Calculated properties

DFT (PBEsol) gives MgNb2Ir2(100) surface (P4/mbm) (d_slab = 15.3 Å) a DOS within ~0.2 eV of EF of 0.902 states/eV per atom.